Calculated properties

* amorphous SiO2 with 4.1 OH per nm², band of the Si-O stretch of OH bonded to Hf and Si (one mode per cell) at the reacting site before the step O-H* + O-HfI3* → (O)2HfI2* + HI (earlier: HfI4 binds at O-H and loses I as HI), 1.5 nm² cell: r²SCAN+rVV10 (remark: one small patch, and a learned potential made the glass) average bond length for the stretching mode 1.659 Å, axial component of the bond's Cartesian interatomic force constant 20.7 eV/Å²
* cubic ordered In0.25Al0.75P (space group P-43m), ruthenium incorporated on the aluminum sublattice, ordered alloy: r²SCAN with HSE06 band edges (remark: less sure for a partly filled d or f shell; the host's gap may be too narrow) charge-state transition level (0/+) referenced to the VBM 1.07 eV, charge-state transition level (0/+) under the CBM 1.34 eV, charge-state transition level (−/0) referenced to the VBM 1.82 eV, charge-state transition level (−/0) under the CBM 0.58 eV
* non-crystalline HfO2 on top of a single WS2 monolayer, O vacancy (charge +2; 2.1 Å into the amorphous HfO2 from the interface; nearest its centre are O at 1.9 Å, O at 2.4 Å and Hf at 2.4 Å) in a stack: PBEsol on HSE06+D3(BJ) geometries (remark: atoms' shifts narrowly missed their lab check; one small model of the interface; includes a wider rearrangement of the stack) initial-state contribution to the defect-induced O 1s binding-energy shift of an atom 2.6 Å from the defect's center 0.54 eV, defect-induced O 1s XPS binding energy shift in the initial-state approximation for the one atom of the lower-valued of 2 types located 2.8 Å from the center of the defect 0.06 eV, initial-state O 1s core-electron binding energy shift (ΔCEBE) induced by the defect on one atom lying 2.8 Å from its centre, the higher in value of 2 classes at that radius 0.70 eV, initial-state contribution to the defect-induced O 1s binding-energy shift of an atom 3.2 Å from the defect's center 0.37 eV, initial-state contribution to the defect-induced O 1s binding-energy shift of an atom 3.5 Å from the defect's center 0.03 eV, initial-state contribution to the defect-induced Hf 4f binding-energy shift of an atom 3.6 Å from the defect's center 0.52 eV
* the fifth transition state in the aqueous cleavage of the Si-N bond of SiF3-NHSiF3 (a cluster model of silicon nitride) by water (helped by H3PO4), 3 further explicit waters, etchant at 1 mol/L, associative path; at this point: Si-O breaks and H transfer: B3LYP-D4/C-PCM silicon–nitrogen separation along the bond to the leaving group 1.913 Å, magnitude of the imaginary frequency ν‡ 35 1/cm
* a-InGaO (In:Ga = 1:5), Ga atom (neighbours O at 1.84, 1.85 and 1.87 Å; H at 1.58 Å; nearest metal Ga at 2.90 Å; 1.58 Å from the defect) at an O vacancy with one H 3.0 Å away (charge -1; as H on metal; the missing O was bonded to 3 Ga; the metals nearest to the vacant site are Ga at 1.4 Å, Ga at 1.7 Å, Ga at 2.2 Å, Ga at 3.5 Å and Ga at 3.5 Å): HSE06 on r²SCAN geometries (remark: such values missed their lab check; a learned potential made the glass; metals trap two of the electrons, and in HSE06 such forms are almost never as stable as charge +1; includes a lasting rearrangement of the glass) ⁷¹Ga quadrupolar coupling constant C_Q 8.1 MHz, asymmetry parameter η of the electric field gradient tensor 0.74
* bilayer of BiTeCl (Te-Bi-Cl from the bottom) on BiTeCl (Cl-Bi-Te from the bottom) sliding from AcB CaB to AcB AbC stacking, stacking order: bottom → top, anions: uppercase: LDA (remark: not checked against measurements) a (constrained to the monolayer lattice constant a_ML) 4.183 Å, change in the electrostatic potential step (top vacuum minus bottom vacuum) 109.3 mV, magnitude of ΔP_2D/2 on switching (out-of-plane dipole per unit area) 0.484 pC/m, activation energy for interlayer sliding 29.79 meV per unit cell, interlayer slip barrier per unit interface area 1.966 meV/Å^2, theoretical shear strength for interlayer slip 422 MPa
* the gas-phase abstraction ZrCl4 + GeH3 → ZrCl3 + GeH3Cl: transition-state theory with Eckart tunneling on PW6B95-D3(BJ)//ωB97X-D3(BJ) (remark: not checked against measurements) log10(k_∞/cm³ molecule⁻¹ s⁻¹) at 100 °C -19.1, log10(k_∞/cm³ molecule⁻¹ s⁻¹) at 200 °C -17.8, log10(k_∞/cm³ molecule⁻¹ s⁻¹) at 300 °C -17.0, log10(k_∞/cm³ molecule⁻¹ s⁻¹) at 400 °C -16.4
* amorphous multicomponent oxide with In, Ga and Zn cations in a mole ratio of 3:1:1, O atom (bonded to 2 In and 1 Ga at 1.82 to 2.19 Å), quenched sample no. 7, free of defects: HSE06 on r²SCAN geometries (remark: such values missed their lab check; a learned potential made the glass) ¹⁷O quadrupole coupling C_Q (eQV_zz/h) 3.98 MHz